Computed values

| Compound | Case | Theory | Remark | Result |
|---|---|---|---|---|
| Si(001)-(2×1):Cl | neutral S atom on Si's site, surface cell area 2.36 nm² | RPBE//r2SCAN+rVV10 | r2SCAN+rVV10 missed its lab check; the dopant has lost some of that site's bonds | E(layer 2) − E(layer 9) -0.18 eV |
| clean Si(001)-2×1, with its top layer of Ge | neutral Ge atom on Si's site, 2.36 nm² cell | HSE06-D3(BJ)//r2SCAN+rVV10 | r2SCAN+rVV10 missed its lab check | E(layer 2) − E(layer 9) -0.06 eV; E(layer 3, between dimer rows) − E(layer 9) -0.03 eV; segregation energy from the ninth to the third atomic layer (under a dimer row), negative if favourable 0.03 eV; segregation energy from the ninth to the fourth atomic layer (between the dimer rows), negative if favourable -0.03 eV; E<sub>seg</sub>(9→4), site below a dimer row, negative = favourable 0.02 eV; segregation energy from the ninth to the sixth atomic layer, negative if favourable 0.00 eV |